First-principles data

- Pca2₁ ZrO₂ with Ca on 3.12% and W on 3.12% of the cation sites, stress-free, one SQS (Zr₃₀CaWO₆₄), homogeneous switching, polar layers become spacers and spacers become polar: LDA (remark: the same calculation in r2SCAN+rVV10 missed its lab check; real films switch at far lower fields) forward-switching intrinsic Ec, from the steepest gradient of the energy–polarization path 9.5 MV/cm, Ec (intrinsic, max. path slope, backward) 9.7 MV/cm
- wz-AlN:Sr,Zr with 8.33% Sr and 8.33% Zr as percentages of all cation sites, cell relaxed to zero stress, single Al₄₀Sr₄Zr₄N₄₈ SQS, all units switched together via the layered hexagonal phase: LDA (remark: the same calculation in r2SCAN+rVV10 missed its lab check; real films switch at far lower fields) forward-switching intrinsic Ec, from the steepest gradient of the energy–polarization path 30.4 MV/cm, Ec (intrinsic, max. path slope, backward) 24.5 MV/cm
- Hf-substituted wurtzite AlN (cation-site fraction 6.25%) with compensating cation vacancies (cation-site fraction 2.08%), uniform switching path through layered-hexagonal, (0001) film, ε_biax = -1%, one quasirandom Al₄₄Hf₃N₄₈ cell: PBEsol (remark: the same calculation in r2SCAN+rVV10 missed its lab check; real films switch at far lower fields) forward-switching intrinsic Ec, from the steepest gradient of the energy–polarization path 31.4 MV/cm, Ec (intrinsic, max. path slope, backward) 31.4 MV/cm
- polar orthorhombic (Pca21) HfO2 with Gd on 12.5% of the cation sites and compensating vacancies on 3.12% of the O sites, (001) film at -2% biaxial strain, one quasi-random Hf28Gd4O62 cell, uniform polarization reversal with oxygen crossing the cation planes, through Pbcm: LDA (remark: the same calculation in r2SCAN+rVV10 missed its lab check; real films switch at far lower fields) forward-switching intrinsic Ec, from the steepest gradient of the energy–polarization path 24.0 MV/cm, Ec (intrinsic, max. path slope, backward) 16.7 MV/cm